PBEsol predicts that a (010)-oriented slab of Y2PtGa2 (about 8 Å thick (on the ordered crystal's own axes)) has an electronic density of states near the Fermi level (within about 0.2 eV) of 0.661 states/eV per atom. HSE06 gives the (110) face of Pt4Pd5Zn (Pmmm, no. 47) (9.0 Å film) a computed band gap of 0.0 eV. r2SCAN gives the (010) face of Ba2SrAl2As4 (C2/m, no. 12) (4.2 Å film) a CBM depth below vacuum of 1.8 eV. LDA predicts that a neutral Cl vacancy (next to 1 Fr and 5 Tl) in FrTl2Cl3 (I4/mmm, no. 139) (30-atom cell) has a total spin moment m_s of the cell of 0.999 Bohr magnetons and a maximum atom-resolved spin moment of 0.102 Bohr magnetons. PBEsol predicts that a (100)-oriented slab of CaCuP2 (about 10 Å thick (on the ordered crystal's own axes)) has a computed band gap of 0.0 eV. MACE-MPA-0 (machine-learned potential) predicts that MnCoPd2Ni6 (C2, no. 5) has an average volume per atom of 12 Å3/atom. r2SCAN+rVV10 predicts that a neutral Cd vacancy (site 2 of 2) in Cd2ZnS3 (Pmn2_1, no. 31) (24-atom cell) (remark: doubtful: the moment doesn't fit the electron count, so bands are partly filled on this k-mesh) has a total spin moment m_s of the cell of 1.556 Bohr magnetons and a maximum atom-resolved spin moment of 0.273 Bohr magnetons. HSE06 predicts that the (10-10) face of La2Sc (R32, no. 155) (3.6 Å film) has an electronic density of states near the Fermi level (within about 0.2 eV) of 1.696 states/eV per atom. PBEsol gives TaW2Mo (Imm2, no. 44) an average volume per atom of 16 Å3/atom. SevenNet-l3i5 (machine-learned potential) predicts that the (001) face of Sr2TaN3 (C2/c, no. 15) (18.7 Å film) has a γ_surf of 0.8 J m⁻². r2SCAN gives the (101) face of NaPoSe2 (I4_1/amd, no. 141) (10.7 Å film) a vacuum work function of 4.0 eV. Measurements on undoped SiO2 (quartz, P3121) find a band gap of 9.0 eV (approximate). HSE06 gives Nb substituting for Si in α-cristobalite SiO2 (25% Nb) (remark: doubtful: the cells may differ in a second way, such as a distortion that only some of them made, so their differences needn't come from the stated change) a computed largest energy gap near the Fermi level of 3.102 eV and a computed energy of the lowest unoccupied state relative to the highest occupied state of 2.414 eV.